First-principles data

Compound	System	Functional	Remark	Thermodynamic threshold energy at 0 K [eV]
the gas-phase dissociative ionization e⁻ + GaMeF2 → GaF2 + CH3⁺ + 2 e⁻	-	CCSD(T)//ωB97X-D3(BJ)	not checked against measurements	13.18
gas-phase ion-pair formation e⁻ + HiPr-fmd → (CH3)2CHNCHNH⁻ + iPr⁺ + e⁻	parent molecule: N,N'-diisopropylformamidine	ωB97M-V//ωB97X-D3(BJ)	not checked against measurements	8.77
dipolar dissociation (DD) channel e⁻ + SiH3(NC4H8) → H⁻ + [SiH2(NC4H8)]⁺ + e⁻ (gas phase)	ligand: pyrrolidino	r²SCAN-D4//ωB97X-D3(BJ)	not checked against measurements	9.15
gas-phase dissociative ionization e⁻ + MoCp(NO) → MoCp⁺ + NO + 2 e⁻	-	B2GP-PLYP-D3(BJ)//ωB97X-D3(BJ)	not checked against measurements; a ground state's spin is unsure	8.88
dissociative (e,2e) reaction of gas-phase GaH(OH)2 leading to neutral Ga(OH)2 and the H⁺ ion	-	CCSD(T)//ωB97X-D3(BJ)	not checked against measurements	17.04
the gas-phase dissociative ionization e⁻ + SiBr2I2 → SiBrI2⁺ + Br + 2 e⁻	-	CCSD(T)//ωB97X-D3(BJ)	not checked against measurements	10.92
the gas-phase dissociative electron attachment e⁻ + POCl3 → PCl3⁻ + O	-	B2GP-PLYP-D3(BJ)//ωB97X-D3(BJ)	not checked against measurements	3.87
dissociative (e,2e) reaction of gas-phase MoO2I leading to neutral MoOI and the O⁺ ion	-	CCSD(T)//ωB97X-D3(BJ)	not checked against measurements; a large triples correction	19.85